First-principles data

formula & space group & case & functional & remark & result \\
\hline
Pb₃InLa₆ & #25 & - & r2SCAN & doubtful: it relaxed to a cell whose proportions differ from the given one's by over 8% & density of states within about 0.2 eV of the Fermi level 0.896 states/eV per atom \\
Ti₃TaC₂N₂ & #123 & - & SCAN & - & density of states within about 0.2 eV of the Fermi level 0.345 states/eV per atom \\
Ag₄Ti₃ & #139 & - & AM05 & - & density of states within about 0.2 eV of the Fermi level 0.598 states/eV per atom; spin polarisation near the Fermi level 7.49 %; largest spin moment on one atom 0.472 μB \\
Au₅Y & #123 & - & r2SCAN-L & - & density of states within about 0.2 eV of the Fermi level 0.318 states/eV per atom \\
TiTaSb & #129 & - & HSE12s & - & density of states within about 0.2 eV of the Fermi level 0.529 states/eV per atom \\
CuSiAsSe & #160 & - & r2SCAN-L & - & density of states within about 0.2 eV of the Fermi level 0.081 states/eV per atom \\
Ba2ZrNbO6 & Fm-3m & at 4 GPa & HSEsol & - & density of states within about 0.2 eV of the Fermi level 0.185 states/eV per atom \\
Au₅Mn & #189 & pressure: 3 GPa & LDA & - & density of states within about 0.2 eV of the Fermi level 0.452 states/eV per atom; spin polarisation near the Fermi level -31.77 %; largest spin moment on one atom 3.802 μB \\
SnCoFeMn & #47 & - & WC & - & density of states within about 0.2 eV of the Fermi level 1.024 states/eV per atom; mean Fermi velocity 1.793 10⁵ m/s; spin polarisation near the Fermi level -46.17 %; largest spin moment on one atom 2.823 μB \\
Ir2In2B & Immm & - & HSE06 & - & density of states within about 0.2 eV of the Fermi level 0.263 states/eV per atom; shear modulus (Hill average) 72.38 GPa; Young's modulus (Hill average) 189.9 GPa; Poisson's ratio (Hill average) 0.311; longitudinal speed of sound in a polycrystal 4.486 km/s; transverse speed of sound in a polycrystal 2.347 km/s \\
EuAg2Zn2 & I4/mmm & - & r2SCAN & - & density of states within about 0.2 eV of the Fermi level 0.711 states/eV per atom; spin polarisation near the Fermi level 37.59 %; largest spin moment on one atom 6.927 μB \\
Al₃AuPd₂ & #123 & - & PBEsol & - & density of states within about 0.2 eV of the Fermi level 0.256 states/eV per atom; shear modulus (Hill average) 40.52 GPa; Young's modulus (Hill average) 112.2 GPa; elastic constant C11 181.4 GPa; elastic constant C12 154.5 GPa; elastic constant C13 148.7 GPa \\
Lu₂AsBi & #166 & +2.4% biaxial strain parallel to (0001) & PBEsol+D3 & - & density of states within about 0.2 eV of the Fermi level 0.165 states/eV per atom; mean Fermi velocity 6.837 10⁵ m/s \\
Ti₂CSi & #194 & - & LDA (VWN) & doubtful & density of states within about 0.2 eV of the Fermi level 0.385 states/eV per atom \\
WSi & #129 & - & r2SCAN-L & - & density of states within about 0.2 eV of the Fermi level 0.251 states/eV per atom; mean Fermi velocity 4.872 10⁵ m/s \\
WVZr & #129 & lattice fixed to that of TiVW & r2SCAN & - & density of states within about 0.2 eV of the Fermi level 1.041 states/eV per atom; Drude plasma energy (mean over directions) 5.646 eV; Drude plasma energy (in the basal plane) 6.200 eV; Drude plasma energy (along c) 4.332 eV; resistivity times mean free path, ρλ (mean over directions) 6.819 10⁻¹⁶ Ω m²; resistivity times mean free path, ρλ (in the basal plane) 5.595 10⁻¹⁶ Ω m² \\
ScZn2 & P6/mmm & - & SCAN & - & density of states within about 0.2 eV of the Fermi level 0.576 states/eV per atom; mean Fermi velocity 5.476 10⁵ m/s \\
TiVCN & #160 & - & LDA & - & density of states within about 0.2 eV of the Fermi level 0.395 states/eV per atom; mean Fermi velocity 4.525 10⁵ m/s \\
Hf2TaNbGe2 & Immm & - & HSE06 & - & density of states within about 0.2 eV of the Fermi level 0.325 states/eV per atom; shear modulus (Hill average) 76.85 GPa; Young's modulus (Hill average) 199.7 GPa; Poisson's ratio (Hill average) 0.299; longitudinal speed of sound in a polycrystal 4.772 km/s; transverse speed of sound in a polycrystal 2.554 km/s \\
PdRuZr₂ & #225 & - & HSE06 & - & density of states within about 0.2 eV of the Fermi level 0.607 states/eV per atom; mean Fermi velocity 5.776 10⁵ m/s; shear modulus (Hill average) 38.65 GPa; Young's modulus (Hill average) 107.8 GPa; elastic constant C11 202.4 GPa; elastic constant C12 155.1 GPa \\
InAuZr & #186 & - & r2SCAN+SOC & - & density of states within about 0.2 eV of the Fermi level 0.268 states/eV per atom \\
InAgAu & #216 & - & LDA & - & density of states within about 0.2 eV of the Fermi level 0.379 states/eV per atom; mean Fermi velocity 11.58 10⁵ m/s \\
Ga₂Hf₆C & #123 & - & r2SCAN & - & density of states within about 0.2 eV of the Fermi level 0.729 states/eV per atom \\
boron monophosphide (BP) & #187 & - & WC & - & density of states within about 0.2 eV of the Fermi level 0.309 states/eV per atom; mean Fermi velocity 14.22 10⁵ m/s; energy relative to the zinc blende structure 1206 meV/atom \\
Ge₃S₂Se₂Te₂ & #156 & - & vdW-DF3-opt1 & - & density of states within about 0.2 eV of the Fermi level 0.484 states/eV per atom \\
Al₂GaP₃ & #71 & - & rSCAN & - & density of states within about 0.2 eV of the Fermi level 0.399 states/eV per atom \\
Ni₄Nb & #87 & - & r2SCAN & - & density of states within about 0.2 eV of the Fermi level 1.139 states/eV per atom \\
NiTiSb & #129 & - & r2SCAN & - & density of states within about 0.2 eV of the Fermi level 0.603 states/eV per atom \\
TaMo3CN & Cm & - & HSEsol+SOC & - & density of states within about 0.2 eV of the Fermi level 0.401 states/eV per atom \\
PtTe₅ & #65 & pressure: 1.5 GPa & r2SCAN-L & - & density of states within about 0.2 eV of the Fermi level 0.321 states/eV per atom \\
ScTiMn4 & F-43m & -1% biaxial strain in the (111) plane & WC & - & density of states within about 0.2 eV of the Fermi level 1.216 states/eV per atom; spin polarisation near the Fermi level 32.52 %; largest spin moment on one atom 0.727 μB \\
Ni₂Rh₃ & #12 & - & HSE06 & - & density of states within about 0.2 eV of the Fermi level 0.849 states/eV per atom \\